Simulation summary

formula, space group, case, method, remark, result
BN (boron nitride), F-43m, "(V(B) + Si(B)) complex, charge 0, spin 1, about Cs symmetry, nucleus: B with 4 N at 1.53 to 1.58 Å, 1.53 Å from the atom with the most spin, mean of 2 alike", PBEsol on HSE06 geometries, -, ¹¹B isotropic HFCC -6.97 MHz; axial part b of the boron-11 hyperfine tensor (where A∥ = a + 2b) 1.34 MHz; ¹¹B nuclear quadrupole coupling eQV_zz/h 0.36 MHz; net spin within the atom's Voronoi cell 0.000 electrons
HfZrO4 (HZO), P-1, "Pd(i) defect, alloy with ordered site occupancies", r2SCAN with HSE06 band edges, a lower state may be missing; a charge may not be stable, ZPL energy for hole capture by the +1 charge state 2.99 eV; relaxation energy for hole capture in charge state +1 1.17 eV; full width at half maximum of the emission band at 300 K for hole capture at charge +1 0.68 eV
bare Ta(110), -, "C atom (in C2H5N; bonded to 3 H and N) of reacted SiMe2(NMe2)2 (split into C4H12NSi (on Ta), C2H5N (on Ta) and H (on Ta)), coverage 0.81 per nm²", PBEsol ΔSCF on r2SCAN+rVV10 geometries, not checked against measurements; other products may be lower, work-function-corrected C 1s BE shift (adsorbate-free surface Φ added) relative to C bonded to 3 H and N in gas-phase Me2Si(NMe2)2 -0.59 eV
a-Ga-Zn-O (cation ratio Ga:Zn = 1:5), -, "O atom (bonded to 2 Ga and 1 Zn at 1.82 to 1.98 Å), defect-free, melt-quenched sample 3", r2SCAN with semicore states, such values missed their lab check; a learned potential made the glass, NQCC C_Q for ¹⁷O 4.61 MHz
rutile titania, -, "Tc(Ti) defect, charge -1, spin 1, about D2h symmetry, nucleus: O with 3 Ti at 1.93 to 1.99 Å, 5.39 Å from the atom with the most spin, mean of 4 alike", DD-PBE0 on HSE06 geometries, -, ¹⁷O A_iso -0.24 MHz; electron–nuclear dipolar coupling constant T for ¹⁷O (A∥ = A_iso + 2T) -0.18 MHz; net spin within the atom's Voronoi cell 0.002 electrons
AlGa3P4, P-43m, "Cd(Ga) defect, atomically ordered alloy, each species in equilibrium with its pure elemental phase", rev-vdW-DF2 with HSE06 band edges, not checked against measurements, defect formation energy with E_F halfway between the VBM and CBM 1.07 eV; stable charge state q at midgap E_F -1 e
gas-phase dissociative electron attachment e⁻ + Al(MeCp)Me2 → Al(MeCp)Me + CH3⁻, -, -, CCSD(T)//ωB97X-D3(BJ), not checked against measurements, "E_th (thermochemical, 0 K) 3.24 eV"
"amorphous Si2N2O with 1.7 NH2, 3.4 OH and 3.4 NH per nm²", -, "reaction NH2* + MeOH → OMe* + NH3 (surface group's replacement), cell area 1.18 nm²", transition-state theory on RPBE//r2SCAN+rVV10, "not checked against measurements; a more strongly bound state lies off this path; its edge-sharing tetrahedra may be unusually reactive; one patch of a glass that a learned potential made; the gas binds more strongly elsewhere, from where a barrier would be higher", log10(k/s⁻¹) from the adsorbed state at 100 °C -5.6; log10(k/s⁻¹) from the adsorbed state at 200 °C -1.8; log10(k/s⁻¹) from the adsorbed state at 300 °C 0.6; log10(k/s⁻¹) from the adsorbed state at 400 °C 2.4